DFT results

r²SCAN+rVV10 gives amorphous germanium-arsenic-selenium (16 at.% Ge, 19 at.% As and 65 at.% Se) (remark: a learned potential made the glass) a gravimetric density of 4.223 g/cm³, an elastic modulus (E) of 14.279 GPa, an average coordination number Z of 2.513, a mean bond length of 2.400 Å and an energy of formation of -0.123 eV atom⁻¹. a learned potential predicts that amorphous Al0.61Si0.39O1.362N0.222 has a specific mass of 2.758 g/cm³, a number of atoms per unit volume of 82.036 atoms/nm³ and a mean cation coordination number of 4.223. r²SCAN+rVV10 predicts that amorphous Ti-Ta-Al-Zr-O (cation ratio Ti:Ta:Al:Zr = 62:26:6:6) (remark: a learned potential made the glass) has a gravimetric density of 5.178 g/cm³, an elastic modulus (E) of 117.328 GPa, a mean cation coordination number of 5.602, a mean bond length of 1.951 Å and an energy of formation of -3.224 eV atom⁻¹. r²SCAN+rVV10 gives amorphous Sn-Ga-Si-Zn-O (cation ratio Sn:Ga:Si:Zn = 51:27:12:10) (remark: a learned potential made the glass) a specific mass of 5.70 g/cm³. r2SCAN meta-GGA gives amorphous copper-zirconium-nitrogen (38 at.% Cu, 30 at.% Zr and 32 at.% N) (remark: a learned potential made the glass) a gravimetric density of 6.809 g/cm³, an average coordination number Z of 8.933, a mean bond length of 2.592 Å and an energy of formation of -0.841 eV atom⁻¹. a learned potential gives amorphous Si15.7Y15.7La7.8O49.3N11.6 a specific mass of 4.598 g/cm³, a number of atoms per unit volume of 71.514 atoms/nm³ and a mean cation coordination number of 5.675. r²SCAN+rVV10 gives amorphous arsenic-tellurium-sulfur (40 at.% As, 25 at.% Te and 35 at.% S) (remark: a learned potential made the glass) a specific mass of 4.17 g/cm³. r²SCAN+rVV10 predicts that amorphous Ti-Ge-Pb-O (cation ratio Ti:Ge:Pb = 75:15:10) (remark: a learned potential made the glass) has a gravimetric density of 4.514 g/cm³, an elastic modulus (E) of 93.697 GPa, a mean cation coordination number of 5.505, a mean bond length of 1.993 Å and an energy of formation of -2.915 eV atom⁻¹. r²SCAN+rVV10 gives amorphous (La0.85Al0.15)2O3 (remark: a learned potential made the glass) a specific mass of 5.85 g/cm³. r²SCAN+rVV10 gives amorphous germanium-silicon-selenium (29 at.% Ge, 35 at.% Si and 36 at.% Se) (remark: a learned potential made the glass) a gravimetric density of 3.983 g/cm³, an elastic modulus (E) of 52.448 GPa, an average coordination number Z of 3.267, a mean bond length of 2.388 Å and an energy of formation of -0.086 eV atom⁻¹. r²SCAN+rVV10 predicts that amorphous Zr26.4Hf9.7O47.3N16.6 (remark: a learned potential made the glass) has a gravimetric density of 6.688 g/cm³, an elastic modulus (E) of 144.367 GPa, a mean cation coordination number of 6.188, a mean bond length of 2.144 Å and an energy of formation of -3.101 eV atom⁻¹. r2SCAN meta-GGA gives amorphous iron-titanium-phosphorus (74 at.% Fe, 10 at.% Ti and 16 at.% P) (remark: a learned potential made the glass) a specific mass of 6.86 g/cm³. r2SCAN meta-GGA predicts that amorphous iron-cobalt-phosphorus (85 at.% Fe, 5 at.% Co and 10 at.% P) (remark: a learned potential made the glass; some cells are partly ordered) has a specific mass of 7.42 g/cm³. r²SCAN+rVV10 gives amorphous Al-P-B-Si-O (cation ratio Al:P:B:Si = 61:17:14:8) (remark: a learned potential made the glass) a specific mass of 2.87 g/cm³. r²SCAN+rVV10 predicts that amorphous Hf37Al28Y26La9 oxide (remark: a learned potential made the glass) has a gravimetric density of 6.510 g/cm³, an elastic modulus (E) of 124.974 GPa, a mean cation coordination number of 5.836, a mean bond length of 2.136 Å and an energy of formation of -3.647 eV atom⁻¹. r²SCAN+rVV10 gives amorphous Hf26.8Si11O35.5N26.7 (remark: a learned potential made the glass) a gravimetric density of 8.034 g/cm³, an elastic modulus (E) of 158.937 GPa, a mean cation coordination number of 5.398, a mean bond length of 2.041 Å and an energy of formation of -2.605 eV atom⁻¹.